Computed values

Compound & Space group & Functional & Result \\
\hline
Li$_4$IrCu & I422 & BEEF-vdW & calculated E$_{gap}$ 0.00 eV \\
HfTaNi$_4$Si$_4$ & Cmmm & MACE-MPA-0 (machine-learned potential) & formation energy -0.63 eV/atom \\